FeSb2 (space group Pnnm), (001) surface, 4.7 Å film by PBEsol (remark: doubtful: the average over energy may be far from the value at the Fermi level itself, and can even change the other way) => density of states within about 0.2 eV of the Fermi level 0.760 states/eV per atom
Ag₂ScNaCl₆ (space group R3, #146), Hg replacing Ag (site 2 of 2), sublattice concentration 1/8 by PBEsol => net spin moment of the cell 1 μB, largest spin moment on one atom 0.364 μB